the study of a defect (r2SCAN+rVV10, against HSE06's band edges) gives H$_{i}$ in CuHg$_2$Be$_2$GaTe$_6$ in P222$_1$, #17 a defect's formation energy in mid-gap, under the growth that favours it of 1.88 eV. the study of a defect (r2SCAN, against HSE06's band edges) predicts that N$_{S}$ in magnesium sulphide in P6$_3$/mmc, #194 has a defect's formation energy in mid-gap, under the growth that favours it of 1.47 eV. the study of a defect (r2SCAN+rVV10, against HSE06's band edges, with one trapped carrier's self-interaction removed) predicts that P$_{S}$ in Zn$_8$SeS$_7$ in Pm, #6 has a defect's formation energy in mid-gap, under the growth that favours it of 0.43 eV. the study of a defect (r2SCAN+rVV10, against HSE06's band edges, with one trapped carrier's self-interaction removed) gives P on S's site in LiHgZn2AlS5 in P1 a defect's formation energy in mid-gap, under the growth that favours it of 1.40 eV. the study of a defect (r2SCAN, against HSE06's band edges) gives Cu$_{i}$ in cubic double perovskite strontium aluminum tantalate a defect's formation energy in mid-gap, under the growth that favours it of 4.57 eV and a mid-gap cost of interstitial Cu from its element of 4.57 eV. the study of a defect (r2SCAN+rVV10, against HSE06's band edges) predicts that H$_{i}$ in Be$_4$PoSe$_3$ in Pmm2, #25 has a defect's formation energy in mid-gap, under the growth that favours it of 1.52 eV. the study of a defect (r2SCAN+rVV10, against HSE06's band edges) predicts that interstitial H in HgZnBe2Te4 in I-4 has a defect's formation energy in mid-gap, under the growth that favours it of 2.00 eV. the study of a defect (r2SCAN+rVV10, against HSE06's band edges) gives H$_{i}$ in Zn$_3$BeTe$_4$ in P6$_3$mc, #186 a defect's formation energy in mid-gap, under the growth that favours it of 1.63 eV. the study of a defect (r2SCAN, against HSE06's band edges, with one trapped carrier's self-interaction removed) predicts that K on Ba's site in Ba3ZnO4 in R-3c has a defect's formation energy in mid-gap, under the growth that favours it of -0.65 eV. the study of a defect (r2SCAN, against HSE06's band edges) gives interstitial H in wurtzite MgTe in P63mc a defect's formation energy in mid-gap, under the growth that favours it of 2.00 eV. the study of a defect (r2SCAN+rVV10, against HSE06's band edges, with one trapped carrier's self-interaction removed) gives N on Se's site in MgBe4TeSe4 in Cc a defect's formation energy in mid-gap, under the growth that favours it of 0.77 eV. the study of a defect (r2SCAN, against HSE06's band edges, with one trapped carrier's self-interaction removed) predicts that Vac$_{Rb}$ in Rb$_2$BeSiO$_4$ in F-43m, #216 has a defect's formation energy in mid-gap, under the growth that favours it of -1.59 eV. the study of a defect (r2SCAN, against HSE06's band edges, with one trapped carrier's self-interaction removed) predicts that Vac$_{Cd}$ in MgCdAlSi$_2$N$_5$ in P2$_1$, #4 has a defect's formation energy in mid-gap, under the growth that favours it of 2.44 eV. the study of a defect (r2SCAN, against HSE06's band edges) predicts that H$_{i}$ in antiperovskite Mg$_3$AsN has a defect's formation energy in mid-gap, under the growth that favours it of 2.11 eV. the study of a defect (r2SCAN, against HSE06's band edges, with one trapped carrier's self-interaction removed) gives Li$_{Mg}$ in Mg$_2$SnSiP$_4$ in I-4, #82 a defect's formation energy in mid-gap, under the growth that favours it of 0.65 eV. the study of a defect (r2SCAN, against HSE06's band edges, with one trapped carrier's self-interaction removed) predicts that P$_{S}$ in MgCdBe$_2$S$_4$ in P222$_1$, #17 has a defect's formation energy in mid-gap, under the growth that favours it of 0.92 eV.